{"compound": "CrBF5", "space_group": "C2/c", "method": "DFT-r2SCAN", "remark": "the magnetic order is undecided", "highest magnetic moment on any atom [μB]": 3.08, "net magnetization [T]": 0.49, "energy change from FM to the most stable non-FM ordering [meV per magnetic atom]": 1}